Computed values

With r2SCAN meta-GGA, we obtain for a (001)-oriented surface of Ta3Zr2C5 (space group I4/mmm) (11.3 Å thin film) (remark: doubtful) an electron work function of 2.9 eV. Experiment gives RuO2 (P42/mnm) a work function of 5 eV. Calculations on a (110)-oriented surface of rutile-type ruthenium dioxide (9.5 Å thin film) with HSEsol yield an electron work function of 6.0 eV.